Computed values

HSE06 hybrid DFT run on Ti5Ge (space group Cmmm, #65) finished: computed E_gap = 0.00 eV
HSE06 hybrid DFT run on RbNaPb2As2 (space group P3m1, #156), (11-20)-oriented surface, film 10.7 angstroms in thickness finished: surface energy per unit area = 0.39 J/m²
optB88-vdW run on LiO8 (space group P-1, #2), Na on the Li site (NaLi), sublattice concentration 1/4 finished: mean density of states in a window of roughly ±0.4 eV centred on EF = 0.312 states/eV per atom
r2SCAN meta-GGA run on Zr3AlS (space group Cmcm, #63), Hf on the Zr site (HfZr) (15-fold site), sublattice concentration 1/18 finished: mean density of states in a window of roughly ±0.4 eV centred on EF = 0.631 states/eV per atom
TASK run on MgPbBr4 (space group P2/m, #10), two-dimensional structure, 2 ML finished: harmonic mean of the directional hole effective masses = 0.846 m₀
r2SCAN meta-GGA run on MnAlSi (space group P4/nmm, #129) finished: mean density of states in a window of roughly ±0.2 eV centred on EF = 0.306 states/eV per atom, spin polarisation of the electronic states near the Fermi level = 28.89 %, maximum local spin moment = 2.257 μB
DFT-LDA run on V2WMo2 (space group R-3m, #166), (0001)-oriented surface, film 17.7 angstroms in thickness (remark: doubtful: it includes the strain energy of another functional's geometry) finished: surface energy per unit area = 3.43 J/m²
HSE06 hybrid DFT run on Ga6PAs4Sb (space group Cm, #8), neutral Ga interstitial (Ga_{i}), 36-atom host supercell finished: computed maximum bandgap in the neighbourhood of the Fermi energy = 0.810 eV, computed E_LUMO − E_HOMO = 0.000 eV
r2SCAN meta-GGA run on YMgZn11 (space group C2/m), middle pair finished: minimum Mg–Mg separation = 3.654 Å
r2SCAN-L run on TiS2 (space group C2/m, #12), two-dimensional structure, 1-layer slab finished: E_vac − E_VBM = 5.95 eV
HSE06 hybrid DFT run on galena (PbS) (space group Fm-3m, #225) finished: computed maximum bandgap in the neighbourhood of the Fermi energy = 0.864 eV, computed E_LUMO − E_HOMO = 0.864 eV [measured: band gap = 0.42 eV (NaCl type)]
HSE06 hybrid DFT run on LaPtAu3 (space group Imm2) finished: atomic volume = 21.2 Å³ per atom